According to RPBE//rev-vdW-DF2, the reaction NH₃* → NH₂* + H* on Ir(111) precovered with 1.9 hfac per nm² (1.61 nm² cell, hfac: hexafluoroacetylacetonate) (remark: the layer rearranges into a higher form than its reference, and a lower one may exist) has an Ea,rev (from separately adsorbed products) of 0.77 eV.